First-principles data

Mo (bcc) sigma-5 (210)[001] symmetric tilt boundary containing As, most favorable segregation site, 1 solute per 0.89 nm²
functional: r2SCAN
shortest As-Mo distance from the solute: 2.54 Å
Bader charge of the As solute: -0.96 e
Voronoi volume of the As solute: 14.6 Å³